First-principles data

formula; symmetry; case; theory; remark; result
ε-Ag2V4O11; C2/m, monoclinic; vanadium interstitial, in equilibrium with the phases into which the crystal would decompose; r2SCAN with HSE06 band edges; further charges may be stable; "E_form at the VBM (q = +5) -5.69 eV; E_form at the VBM (q = +3) -2.84 eV"
6H-perovskite Ba3YIr2O9; -; -; r²SCAN; -; "principal component of the electric field gradient at the iridium site 31.9 ×10²¹ V/m²; EFG asymmetry (Ir) 0.00; magnitude of the Ir quadrupole coupling constant 629 MHz; highest NQR transition frequency for Ir 315 MHz"
NaAgHgBr4; Imma; -; r2SCAN+rVV10; -; "principal component of the electric field gradient at the mercury site -2.93 ×10²¹ V/m²; EFG asymmetry (Hg) 0.27; magnitude of the Hg quadrupole coupling constant 27.4 MHz; highest NQR transition frequency for Hg 13.9 MHz"
rhombohedral LaAlO3; -; (Hf(Al)–Hf(Al)) defect complex; HSE; the host may rearrange around Hf_Al–Hf_Al(0); "(+2/0) defect level above the top of the valence band 4.90 eV; (+2/0) defect level below the bottom of the conduction band 0.56 eV"